DFT results

With r²SCAN+U, we obtain for Sr2NiHfO6 (space group Fm-3m) an energy spacing of the two uppermost valence bands of 0.00 eV.
With r2SCAN meta-GGA, we obtain for Zr<sub>5</sub>Co<sub>2</sub>Au (space group I4/mcm) a DOS at the Fermi level (SOC included) of 0.72 per eV per atom.
Calculations on Nb<sub>2</sub>Ge (space group I4/mcm) with r2SCAN meta-GGA yield a density of states at the Fermi level of 0.62 per eV per atom.
With r2SCAN meta-GGA, we obtain for Ca<sub>8</sub>NiPd<sub>2</sub> (space group Cm) a heat of formation of -0.23 eV atom⁻¹.
With r2SCAN meta-GGA, we obtain for Ba<sub>2</sub>HfO<sub>2</sub>S<sub>2</sub> (space group I4/mmm) a 3p orbital population per S atom (occupied states) of 5.2 and a centroid of the occupied S 3p PDOS (E<sub>VBM</sub> = 0) of -1.15 eV.
Calculations on YCoSn<sub>3</sub> (space group I4mm) with r2SCAN meta-GGA yield a resistivity × MFP, worst axis of 29.6 ×10⁻¹⁶ Ω m².
Calculations on BaYAgTe<sub>2</sub>Se (space group C2/m) with r²SCAN+rVV10 yield a b-axis hole effective mass of 0.22 m_e, an effective mass of holes at 23° to the c-axis of 0.90 m_e and an effective mass of holes at an angle of 12° to [101] of 2.2 m_e.
With r2SCAN meta-GGA, we obtain for Cs<sub>2</sub>K<sub>2</sub>OsO<sub>4</sub> (space group C2/m) a CBM effective mass of 3.70 m_e.
With r²SCAN+rVV10, we obtain for La2AuN (lanthanum gold nitride) (space group #62) a ⟨V<sub>Bader</sub>⟩(La) of 23.1 Å³, a ⟨V<sub>Bader</sub>⟩(Au) of 37.3 Å³ and a ⟨V<sub>Bader</sub>⟩(N) of 17.3 Å³.
With r²SCAN+rVV10, we obtain for C15H10Cl2O2 (space group P-1) a mean atomic volume of 10.7 A^3/atom.
With r2SCAN meta-GGA, we obtain for MnScAlS<sub>4</sub> (space group Imma) an elastic constant C<sub>44</sub> of 46.5 GPa, an elastic constant C<sub>55</sub> of 46.4 GPa and an elastic constant C<sub>66</sub> of 29.6 GPa.
Calculations on InTi<sub>4</sub>Te<sub>8</sub> (space group R-3m) with r²SCAN+rVV10 yield a resistivity × MFP, worst axis of 260 ×10⁻¹⁶ Ω m² and a spin polarisation of the current of 55 %.
With r2SCAN meta-GGA, we obtain for MoMnSb (space group F-43m) an intensity reflection coefficient at 450 nm of 47 %, an intensity reflection coefficient at 550 nm of 50 %, an intensity reflection coefficient at 633 nm of 51 % and an intensity reflection coefficient at 650 nm of 52 %.
Calculations on ordered Ba<sub>0.375</sub>Sr<sub>0.25</sub>Ca<sub>0.375</sub> (space group Pmmn) with r2SCAN meta-GGA yield a heat of formation of -0.02 eV atom⁻¹.
Calculations on EuNbO3 (space group Imma) with r2SCAN meta-GGA yield an intensity reflection coefficient at 450 nm of 4 %, an intensity reflection coefficient at 550 nm of 28 %, an intensity reflection coefficient at 633 nm of 42 % and an intensity reflection coefficient at 650 nm of 43 %.
Calculations on Ti3SbN (space group Cmcm) with r2SCAN meta-GGA yield a heat of formation of -1.11 eV atom⁻¹.
Calculations on Ca<sub>3</sub>PtGa<sub>3</sub>Sn<sub>2</sub> (space group P-62m) with r2SCAN meta-GGA yield a wavelength of the reflectance dip of 410 nm and a dip reflectivity R<sub>dip</sub> of 47 %.
With r2SCAN meta-GGA, we obtain for LaScO<sub>2</sub>Te (space group Cmcm) a 5d orbital population per La atom (occupied states) of 1.5, a centroid of the occupied La 5d PDOS (E<sub>VBM</sub> = 0) of -3.77 eV, a 4f orbital population per La atom (occupied states) of 0.2, a centroid of the occupied La 4f PDOS (E<sub>VBM</sub> = 0) of -2.79 eV, a 3d orbital population per Sc atom (occupied states) of 1.2 and a centroid of the occupied Sc 3d PDOS (E<sub>VBM</sub> = 0) of -4.15 eV.
With HSE06 hybrid DFT, we obtain for AgCoSe<sub>2</sub> (space group R-3m) a calculated band-gap energy of 0.56 eV.
With r²SCAN+rVV10 shifted to the HSE06 gap, we obtain for Cs<sub>2</sub>Ag<sub>2</sub>BaCl<sub>6</sub> (space group C2/m) an energy at which direct absorption first reaches 1 per micrometre of 4.81 eV, a calculated energy difference ΔE (absorption onset minus band gap) of 0.37 eV, an energy at which direct absorption first reaches 10 per micrometre of 5.55 eV, an absorption coefficient at 589 nm from direct transitions of 0.00 per μm and an ideal PCE at 0.5 μm absorber thickness (direct transitions only) of 0.0 %.
Calculations on SrLuCuSe<sub>3</sub> (space group Cmcm) with HSE06 hybrid DFT yield a calculated band-gap energy of 1.94 eV.
With r²SCAN+U, we obtain for Li<sub>4</sub>FeNbO<sub>6</sub> (space group C2) a mean atomic volume of 9.2 A^3/atom.
With r2SCAN meta-GGA, we obtain for V8CrAl2 (space group C2/m) a ⟨V<sub>Bader</sub>⟩(V) of 13.2 Å³, a ⟨V<sub>Bader</sub>⟩(Cr) of 14.4 Å³ and a ⟨V<sub>Bader</sub>⟩(Al) of 15.2 Å³.
With r²SCAN+U shifted to the HSE06 gap, we obtain for Ag2MnF6 (space group P-3) a n(E ⊥ c) at 589 nm of 2.06 and a n<sub>c</sub>(589 nm) of 2.09.